| formula | case | functional | remark | result |
|---|---|---|---|---|
| vacuum-separated ZrO₂ (100) slab containing 6 cation planes and constructed from the antipolar orthorhombic structure (space group Pbca) | -1.5% biaxially strained bare slab, indexed to a 10.1 × 5.3 × 5.1 Å cell | r²SCAN+rVV10 | this method missed its lab check | percent change in the distance between cation planes 1 and 2 with respect to the bulk (counting inward from each surface and averaging the two) -1.8 %; percent change in the distance between cation planes 2 and 3 with respect to the bulk (counting inward from each surface and averaging the two) 0.2 %; percent change in the distance between cation planes 3 and 4 with respect to the bulk (counting inward from each surface and averaging the two) -0.1 % |
| polar o-HfO₂ (110) (bulk Pmn2_1, free-standing slab, 5 cation layers) | reference cell for hkl: 3.4 × 5.1 × 3.8 Å, adsorbate loading per face: 4 H₂O per 47 Å² | r²SCAN+rVV10 | not checked against measurements | percent change in the distance between cation planes 1 and 2 with respect to the bulk (counting inward from each surface and averaging the two) -0.6 %; percent change in the distance between cation planes 2 and 3 with respect to the bulk (counting inward from each surface and averaging the two) 0.1 % |